Simulation summary

crystal & symmetry & method & remark & energy of mixing from Hg2Zn3Se4Te and Hg2Zn3S4Te in the R3m structure [meV/atom] \\
\hline
monoclinic Hg$_{2}$Zn$_{3}$Se$_{3}$STe & Pm & OFR2 & doubtful: it includes the strain energy of another functional's geometry & 1.430 \\